Crystal  Symmetry  Case  Theory  Result
Rb2Zn10P3I13  Cm  temperature: 300  r2SCAN+rVV10  lattice thermal conductivity along the most conductive direction at 300 K (BTE, r2SCAN) 0.29 W/mK; average LTC at 300 K excluding isotope scattering, from r2SCAN Boltzmann transport calculations 0.26 W/mK; four-phonon (4ph) share of scattering among the phonons responsible for heat transport at 300 K from the Peierls–Boltzmann equation in r2SCAN 24 %; phonon mean free path at 50% cumulative lattice thermal conductivity at 300 K (BTE, r2SCAN) 5.1 nm
Al$_{3}$NbO$_{6}$  R3m, rhombohedral  temperature: 300, grain: 20  r2SCAN  lattice thermal conductivity along the most conductive direction at 300 K (BTE, r2SCAN) 19.99 W/mK; κ$_{lat}$ along the lowest-conductivity axis (T = 300 K, BTE, r²SCAN) 12.61 W/mK; lattice thermal conductivity anisotropy ratio κ$_{max}$/κ$_{min}$ at 300 K (BTE, r2SCAN) 1.58; average LTC at 300 K excluding isotope scattering, from r2SCAN Boltzmann transport calculations 17.55 W/mK; ⟨Γ/ω⟩ (phonon BTE, r2SCAN, 300 K) 1.7 %; fraction of the phonon thermal conductivity carried by interband tunneling at 300 K (r2SCAN BTE) 3 %
HfZrN$_{2}$Se  P-3m1, trigonal  temperature: 300  r2SCAN  lattice thermal conductivity along the most conductive direction at 300 K (BTE, r2SCAN) 17.20 W/mK; average LTC at 300 K excluding isotope scattering, from r2SCAN Boltzmann transport calculations 14.14 W/mK; four-phonon (4ph) share of scattering among the phonons responsible for heat transport at 300 K from the Peierls–Boltzmann equation in r2SCAN 5 %; phonon mean free path at 50% cumulative lattice thermal conductivity at 300 K (BTE, r2SCAN) 35.6 nm
matlockite-type BaIF  P4/nmm  temperature: 300  r2SCAN  lattice thermal conductivity along the most conductive direction at 300 K (BTE, r2SCAN) 1.96 W/mK; κ$_{lat}$ along the lowest-conductivity axis (T = 300 K, BTE, r²SCAN) 1.05 W/mK; lattice thermal conductivity anisotropy ratio κ$_{max}$/κ$_{min}$ at 300 K (BTE, r2SCAN) 1.87; average LTC at 300 K excluding isotope scattering, from r2SCAN Boltzmann transport calculations 1.65 W/mK; ⟨Γ/ω⟩ (phonon BTE, r2SCAN, 300 K) 3.8 %; fraction of the phonon thermal conductivity carried by interband tunneling at 300 K (r2SCAN BTE) 6 %
Pt$_{2}$Sc$_{2}$O$_{7}$  Fd-3m, cubic  temperature: 300, grain: 20  r2SCAN  lattice thermal conductivity along the most conductive direction at 300 K (BTE, r2SCAN) 15.02 W/mK; average LTC at 300 K excluding isotope scattering, from r2SCAN Boltzmann transport calculations 15.05 W/mK; four-phonon (4ph) share of scattering among the phonons responsible for heat transport at 300 K from the Peierls–Boltzmann equation in r2SCAN 5 %; phonon mean free path at 50% cumulative lattice thermal conductivity at 300 K (BTE, r2SCAN) 160.6 nm
LaHoO2Te  No. 107  temperature: 300  r2SCAN  lattice thermal conductivity along the most conductive direction at 300 K (BTE, r2SCAN) 6.75 W/mK; average LTC at 300 K excluding isotope scattering, from r2SCAN Boltzmann transport calculations 5.21 W/mK; four-phonon (4ph) share of scattering among the phonons responsible for heat transport at 300 K from the Peierls–Boltzmann equation in r2SCAN 11 %; phonon mean free path at 50% cumulative lattice thermal conductivity at 300 K (BTE, r2SCAN) 9.6 nm
LiLuF$_{4}$ (lithium lutetium fluoride)  I4$_{1}$/a, tetragonal  temperature: 300  r2SCAN  lattice thermal conductivity along the most conductive direction at 300 K (BTE, r2SCAN) 6.17 W/mK; average LTC at 300 K excluding isotope scattering, from r2SCAN Boltzmann transport calculations 5.33 W/mK; four-phonon (4ph) share of scattering among the phonons responsible for heat transport at 300 K from the Peierls–Boltzmann equation in r2SCAN 6 %; phonon mean free path at 50% cumulative lattice thermal conductivity at 300 K (BTE, r2SCAN) 41.2 nm
NaAlSi$_{2}$S$_{6}$  Cc, monoclinic  temperature: 300  r2SCAN  lattice thermal conductivity along the most conductive direction at 300 K (BTE, r2SCAN) 1.53 W/mK; average LTC at 300 K excluding isotope scattering, from r2SCAN Boltzmann transport calculations 1.21 W/mK; four-phonon (4ph) share of scattering among the phonons responsible for heat transport at 300 K from the Peierls–Boltzmann equation in r2SCAN 16 %; phonon mean free path at 50% cumulative lattice thermal conductivity at 300 K (BTE, r2SCAN) 20.7 nm
La$_{2}$YbS$_{4}$  I-42d, tetragonal  temperature: 300  r2SCAN  lattice thermal conductivity along the most conductive direction at 300 K (BTE, r2SCAN) 1.31 W/mK; κ$_{lat}$ along the lowest-conductivity axis (T = 300 K, BTE, r²SCAN) 1.29 W/mK; lattice thermal conductivity anisotropy ratio κ$_{max}$/κ$_{min}$ at 300 K (BTE, r2SCAN) 1.02; average LTC at 300 K excluding isotope scattering, from r2SCAN Boltzmann transport calculations 1.31 W/mK; r2SCAN average phonon linewidth-to-frequency ratio at 300 K 2.8 %; proportion of the phonon thermal conductivity due to interband tunnelling at 300 K in r2SCAN 15 %
GeSi5P4  C2/m  temperature: 300  r2SCAN  lattice thermal conductivity along the most conductive direction at 300 K (BTE, r2SCAN) 62.99 W/mK; lowest directional κ$_{L}$ at 300 K (r2SCAN) 6.35 W/mK; lattice thermal conductivity anisotropy κ$_{max}$/κ$_{min}$ at 300 K (r2SCAN) 9.9; average LTC at 300 K excluding isotope scattering, from r2SCAN Boltzmann transport calculations 35.35 W/mK; r2SCAN average phonon linewidth-to-frequency ratio at 300 K 0.4 %; fraction of the phonon thermal conductivity carried by interband tunneling at 300 K (r2SCAN BTE) 0.0 %
KSeS  I-42d, tetragonal  temperature: 300  r2SCAN+rVV10  lattice thermal conductivity along the most conductive direction at 300 K (BTE, r2SCAN) 0.45 W/mK; average LTC at 300 K excluding isotope scattering, from r2SCAN Boltzmann transport calculations 0.42 W/mK; four-phonon (4ph) share of scattering among the phonons responsible for heat transport at 300 K from the Peierls–Boltzmann equation in r2SCAN 20 %; phonon mean free path at 50% cumulative lattice thermal conductivity at 300 K (BTE, r2SCAN) 8.7 nm
CuZn$_{2}$GaS$_{4}$  Pmn2$_{1}$, orthorhombic  temperature: 300  r2SCAN  lattice thermal conductivity along the most conductive direction at 300 K (BTE, r2SCAN) 15.57 W/mK; average LTC at 300 K excluding isotope scattering, from r2SCAN Boltzmann transport calculations 15.23 W/mK; four-phonon (4ph) share of scattering among the phonons responsible for heat transport at 300 K from the Peierls–Boltzmann equation in r2SCAN 14 %; phonon mean free path at 50% cumulative lattice thermal conductivity at 300 K (BTE, r2SCAN) 322.2 nm
Zn$_{2}$Pt$_{3}$O$_{8}$  P6$_{3}$mc, hexagonal  temperature: 300  r2SCAN  lattice thermal conductivity along the most conductive direction at 300 K (BTE, r2SCAN) 21.99 W/mK; average LTC at 300 K excluding isotope scattering, from r2SCAN Boltzmann transport calculations 17.36 W/mK; four-phonon (4ph) share of scattering among the phonons responsible for heat transport at 300 K from the Peierls–Boltzmann equation in r2SCAN 6 %; phonon mean free path at 50% cumulative lattice thermal conductivity at 300 K (BTE, r2SCAN) 103.9 nm
SmCuS$_{2}$  P2$_{1}$/c, monoclinic  temperature: 300  r2SCAN  lattice thermal conductivity along the most conductive direction at 300 K (BTE, r2SCAN) 1.89 W/mK; average LTC at 300 K excluding isotope scattering, from r2SCAN Boltzmann transport calculations 1.70 W/mK; four-phonon (4ph) share of scattering among the phonons responsible for heat transport at 300 K from the Peierls–Boltzmann equation in r2SCAN 18 %; phonon mean free path at 50% cumulative lattice thermal conductivity at 300 K (BTE, r2SCAN) 36.6 nm
sodalite (Na$_{4}$Al$_{3}$Si$_{3}$O$_{12}$Cl)  -  -  r2SCAN  lattice thermal conductivity along the most conductive direction at 300 K (BTE, r2SCAN) 4.64 W/mK; phonon mean free path at 50% cumulative lattice thermal conductivity at 300 K (BTE, r2SCAN) 92.4 nm; average LTC at 300 K excluding isotope scattering, from r2SCAN Boltzmann transport calculations 4.65 W/mK; four-phonon (4ph) share of scattering among the phonons responsible for heat transport at 300 K from the Peierls–Boltzmann equation in r2SCAN 13 %
RbBeB$_{3}$N$_{4}$  Pmm2, orthorhombic  temperature: 300  r2SCAN  lattice thermal conductivity along the most conductive direction at 300 K (BTE, r2SCAN) 29.23 W/mK; average LTC at 300 K excluding isotope scattering, from r2SCAN Boltzmann transport calculations 22.20 W/mK; four-phonon (4ph) share of scattering among the phonons responsible for heat transport at 300 K from the Peierls–Boltzmann equation in r2SCAN 13 %; phonon mean free path at 50% cumulative lattice thermal conductivity at 300 K (BTE, r2SCAN) 20.0 nm